When CoGeO3 (C2/c) is calculated with r2SCAN meta-GGA, the density is 5.43 g/cm³, the energy above competing phases is 30 meV/atom and the cohesive energy is 4.96 eV/atom.
When AgCdAlTe3 (Cc) is calculated with the study of doping limits (r2SCAN, against HSE06's band edges), the p-type doping limit above the valence-band top is 0.16 eV and the n-type doping limit below the conduction-band bottom is 0.55 eV.
When ScPt2In2 (P-3m1) is calculated with DFT (PBEsol), the volume is 19.7 Å³ per atom.
We ran G0W0 from r2SCAN, before the exciton on Y3IrO6 (R-3) and found that its calculated band gap by G0W0, before the exciton is 4.18 eV.
We ran r2SCAN+rVV10 on MgC4N6 (Pnnm) and found that its volume is 14.3 Å³ per atom.
We ran r2SCAN+rVV10 on GaAl2P3 (Cc) and found that its bulk modulus is 91 GPa.
We ran RPBE on Pr2CoAl4Si2 (I4/mmm) (compare: mixture) (remark: 4f levels left out) and found that its volume in RPBE is 19.79 Å³ per atom and its formation energy in RPBE is -0.563 eV per atom.
We ran r2SCAN meta-GGA on a (112) slab of TiVC (I-42d) and found that its surface energy is 2.91 J/m².
When Y4Cu4W7TeO32 (P1) is calculated with HSE06 hybrid DFT, the calculated band gap is 2.25 eV.
When ZrNb5C4 (C2/m) is calculated with r2SCAN meta-GGA, the bulk modulus is 230 GPa.
We ran HSEsol on Pb3SnTe4 (Pm-3m) (remark: without spin-orbit coupling) and found that its calculated band gap is 0.24 eV.
When a (101) slab of Sc5O7 (C2/m) is calculated with r2SCAN meta-GGA, the work function is 2.69 eV.
When a (100) slab of ZrZnAl2 (P4/mmm) is calculated with r2SCAN meta-GGA, the surface energy is 1.81 J/m².
When Hf7TaO16 (P1) is calculated with r2SCAN0, the calculated band gap is 2.63 eV.
We ran RPBE on a (112) slab of BaRhSn4 (Cmcm) and found that its surface energy is 0.40 J/m².
When a (31-1) slab of Ca2V3O8 (C2/m) is calculated with r2SCAN+rVV10, the ionization potential is 4.38 eV.